Calculated properties

IrPS (#198), uniaxial strain ∥ [001]: +3.6%, transverse dimensions constant
functional: SevenNet-0 (machine-learned potential)
remark: without LO-TO splitting
maximum zone-center phonon frequency (no LO-TO splitting): 350 cm-1

sodium indium aluminum selenide Na₂InAlSe₄ (#82)
functional: r²SCAN
mean high-frequency relative permittivity: 4.598
directionally averaged long-wavelength refractive index: 2.144
birefringence (n_e − n_o): 0.021

Cs3ClI2 (P-3m1)
functional: MACE-MPA-0 (machine-learned potential)
bulk elastic modulus: 8 GPa

scandium zirconium nitride ScZrN₂ (#123), -0.5% strain applied along the [110] axis
functional: LAK
density of states N(E) averaged over approximately E_F ± 0.2 eV: 0.218 states/eV per atom
Fermi-surface average of v_F: 8.812 10⁵ m/s
E_strain: 0.455 meV per atom
uniaxial stress (+ tensile, − compressive): -2.303 GPa

rubidium sodium zinc phosphide RbNaZn₂P₂ (#99)
functional: GGA-PBEsol
remark: without LO-TO splitting
maximum zone-center phonon frequency (no LO-TO splitting): 295 cm-1

Ge₂HfO₈Sn (#44)
functional: optB88-vdW
remark: doubtful: it includes the strain energy of another functional's geometry
formation energy: -2.29 eV/atom

Ag₂GeS₂Te (#36), sheared by +3% between the [010] and [001] axes
functional: HSE
remark: without LO-TO splitting
maximum zone-center phonon frequency (no LO-TO splitting): 407 cm-1

alpha-cristobalite silica (#92)
functional: HSE
calculated band gap E_g: 7.42 eV
measured: SiO2 (amorphous): band gap 9.1 eV

scandium indium gallium nitride Sc₂InGaN₄ (#38), -2.4% strain applied along the [100] axis
functional: GGA-PBEsol
average volume per atom: 13.6 Å³/atom

Li₂MgSe₄Si (#121)
functional: r²SCAN
effective mass of electrons: 0.27 mₑ

RuIn3 (P42/mnm)
functional: PET-OMAD-S (machine-learned potential)
average volume per atom: 22.0 Å³/atom

AgScSeTe (#166), pressure: 1.5 GPa
functional: r²SCAN
volume change: -2.291 %